First-principles data

Co₂Fe(001) in I4/mmm, 10.6 Å film | PBEsol | mean distance to the nearest neighbour 2.449 Å | distance between the film's outermost nuclei 8.801 Å | shortest distance between two atoms 2.424 Å
RuCuAl2 in Cmme, (110) surface, 8.7 Å film | PBE | mean distance to the nearest neighbour 2.525 Å | distance between the film's outermost nuclei 6.684 Å | shortest distance between two atoms 2.489 Å
MoAs₂(100) in C2/m, 15.8 Å film | r2SCAN | mean distance to the nearest neighbour 2.553 Å | distance between the film's outermost nuclei 14.12 Å | shortest distance between two atoms 2.449 Å
zinc-blende HfC in F-43m, (110) surface, 8.8 Å film | PBEsol | mean distance to the nearest neighbour 2.110 Å | distance between the film's outermost nuclei 6.943 Å | shortest distance between two atoms 2.085 Å
AlAs(110), 18.1 Å film | r2SCAN | mean distance to the nearest neighbour 2.446 Å | distance between the film's outermost nuclei 16.50 Å | shortest distance between two atoms 2.418 Å
Mo₅Ti(100) in P2/m, 5.5 Å film | PBEsol | mean distance to the nearest neighbour 2.516 Å | distance between the film's outermost nuclei 4.000 Å | shortest distance between two atoms 2.466 Å
FeMnTe₂(112̄0) in P3̄m1, 6.1 Å film | PBEsol | mean distance to the nearest neighbour 2.521 Å | distance between the film's outermost nuclei 4.135 Å | shortest distance between two atoms 2.441 Å
AlCuAg₂(010) in Cm, 4.4 Å film | r2SCAN | mean distance to the nearest neighbour 2.612 Å | distance between the film's outermost nuclei 3.005 Å | shortest distance between two atoms 2.535 Å
Si₂N₂O, slab model of the (110) surface, about 9 Å thick, with As for the outermost N | PBEsol | mean distance to the nearest neighbour 1.729 Å | height between the outermost atoms 9.548 Å | distance from a replaced site to the nearest atom of the rest of the film 2.327 Å
TaWSe4 in Pmmn, sheet, 1 layer | PBE+D3(BJ) | mean distance to the nearest neighbour 2.556 Å | height between the outermost atoms 3.406 Å | lattice constant a 3.366 Å | lattice constant b 5.838 Å
C in Fmmm, nanosheet, 2 layers | rVV10 | mean distance to the nearest neighbour 1.426 Å | height between the outermost atoms 3.429 Å | mean spacing of the layers 3.429 Å
TiAl3-type Ga₃Ta(100), 3.8 Å film | PBEsol | mean distance to the nearest neighbour 2.602 Å | distance between the film's outermost nuclei 2.513 Å | shortest distance between two atoms 2.574 Å
BiIn(100) in P4/nmm, 9.9 Å film | PBE | mean distance to the nearest neighbour 3.165 Å | distance between the film's outermost nuclei 7.340 Å | shortest distance between two atoms 3.160 Å
MoGeSi(110) in I4mm, 7.0 Å film | PBE | mean distance to the nearest neighbour 2.575 Å | distance between the film's outermost nuclei 4.932 Å | shortest distance between two atoms 2.519 Å
bronze-phase TiO₂(001), 19.0 Å film | PBE | mean distance to the nearest neighbour 1.866 Å | distance between the film's outermost nuclei 17.37 Å | shortest distance between two atoms 1.774 Å
CoFe₃(010) in Cmmm, 5.9 Å film | PBEsol | mean distance to the nearest neighbour 2.394 Å | distance between the film's outermost nuclei 3.998 Å | shortest distance between two atoms 2.347 Å
Nb in Im-3m, (001) surface, 6.6 Å film | PBE | mean distance to the nearest neighbour 2.775 Å | distance between the film's outermost nuclei 4.647 Å | shortest distance between two atoms 2.775 Å
cotunnite-type BaF₂(001), 8.0 Å film | PBE | mean distance to the nearest neighbour 2.575 Å | distance between the film's outermost nuclei 6.456 Å | shortest distance between two atoms 2.544 Å
Sn₂CGe(112̄0) in R3m, 3.9 Å film | PBEsol | mean distance to the nearest neighbour 2.214 Å | distance between the film's outermost nuclei 3.258 Å | shortest distance between two atoms 2.063 Å
Ga₂CdPdSr(100) in P4/nmm, 8.8 Å film | PBEsol | mean distance to the nearest neighbour 2.681 Å | distance between the film's outermost nuclei 7.553 Å | shortest distance between two atoms 2.406 Å
ordered Ca₀.₇₅Sr₀.₂₅(111) in Pm3̄m, 9.7 Å film | r2SCAN | mean distance to the nearest neighbour 3.964 Å | distance between the film's outermost nuclei 6.633 Å | shortest distance between two atoms 3.947 Å
AlLiSi(001) in P4/nmm, 6.6 Å film | PBEsol | mean distance to the nearest neighbour 2.670 Å | distance between the film's outermost nuclei 4.464 Å | shortest distance between two atoms 2.567 Å
In4GaAs5 in R3m, (11-20) surface, 8.5 Å film | PBEsol | mean distance to the nearest neighbour 2.567 Å | distance between the film's outermost nuclei 7.082 Å | shortest distance between two atoms 2.430 Å
C11b WSi₂(110), 11.3 Å film | LDA | mean distance to the nearest neighbour 2.520 Å | distance between the film's outermost nuclei 9.096 Å | shortest distance between two atoms 2.480 Å
ordered W₀.₅Mo₀.₅Si₂, slab model of the (010) surface, about 8 Å thick ({001} on the underlying tetragonal axes), with Ge for the outermost Si | PBE | mean distance to the nearest neighbour 2.621 Å | height between the outermost atoms 6.759 Å | distance from a replaced site to the nearest atom of the rest of the film 2.702 Å
CrCS(100) in Pmn2₁, 7.2 Å film | PBEsol (remark: doubtful) | mean distance to the nearest neighbour 1.781 Å | distance between the film's outermost nuclei 7.170 Å | shortest distance between two atoms 1.704 Å
tetragonal MoB(110), 5.5 Å film | PBE | mean distance to the nearest neighbour 2.048 Å | distance between the film's outermost nuclei 4.385 Å | shortest distance between two atoms 1.804 Å
SnPbTe₂, slab model of the (110) surface, about 10 Å thick ({100} on the underlying cubic axes), with Cd for the outermost Sn | PBEsol | mean distance to the nearest neighbour 3.081 Å | height between the outermost atoms 6.447 Å | distance from a replaced site to the nearest atom of the rest of the film 2.912 Å
β-Ga₂O₃(100) in C2/m, 17.9 Å film | PBEsol | mean distance to the nearest neighbour 1.869 Å | distance between the film's outermost nuclei 16.07 Å | shortest distance between two atoms 1.831 Å
MoCrSi2 in P21, (001) surface, 9.4 Å film | PBEsol (remark: doubtful) | mean distance to the nearest neighbour 2.390 Å | distance between the film's outermost nuclei 7.685 Å | shortest distance between two atoms 2.344 Å
Al₂Li₃(0001) in R3̄m, 9.4 Å film | PBE | mean distance to the nearest neighbour 2.683 Å | distance between the film's outermost nuclei 8.159 Å | shortest distance between two atoms 2.603 Å
Al₃NbTi₂(101̄0) in P3̄m1, 15.6 Å film | PBEsol | mean distance to the nearest neighbour 2.653 Å | distance between the film's outermost nuclei 14.48 Å | shortest distance between two atoms 2.594 Å